At the r²SCAN level, SmPd5Ag2 (space group I4/mmm) shows a phonon-limited resistivity at 300 K of 9.4 μΩ cm.

At the r²SCAN level, SrCo2Ga3Al6 (space group P6/mmm) shows a phonon-limited resistivity at 300 K of 13.8 μΩ cm.

According to r²SCAN, AlTi4N5 (space group I4/mmm) has a phonon-limited resistivity at 300 K of 27.2 μΩ cm.

According to r²SCAN, Ni2BeSi2 (space group P-3m1) has a phonon-limited resistivity at 300 K of 7.0 μΩ cm.